* BiTeI [P63mc]: HSE06+D3 computed least direct gap 1.59 eV, density 7.20 g/cm³ [measured: BiTeI (P-3m1): band gap = 0.38 eV; BiTeI (P3m1): density = 6.91 g/cm³]